1. Sr2Fe2BiPN (Cm): PET-OMat-S (machine-learned potential) wavenumber of the lowest-lying optical phonon at the Brillouin zone centre (negative if imaginary) 73.19 cm-1